DFT results

amorphous-phase InGaZnO4, O atom (bonded to 2 In and 1 Ga at 1.81 to 2.10 Å), undefected host, quenched structure no. 8 / LAK on r2SCAN geometries (remark: such values missed their lab check; a learned potential made the glass) / C_Q (e²qQ/h) of ¹⁷O 5.24 MHz